formula  symmetry  system  theory  average nearest-neighbor distance ⟨dNN⟩ [angstrom]  minimum first-shell distance around Sb [angstrom]  longest Sb–X distance (X = first-shell neighbor) [angstrom]
Bi3Sb  Pm, No. 6  uniaxially strained by +2.25% along [001], zero transverse strain  PBEsol  3.016  2.987  3.015